Simulation summary

orthorhombic In$_{2}$SeTe (#69), (010) biaxial strain, ε = -0.75% by GW (G₀W₀@HSE06) => calculated smallest direct gap 0.538 eV
monoclinic Li$_{2}$ScTe$_{4}$Y (#10) by PBE0 => calculated smallest direct gap 1.915 eV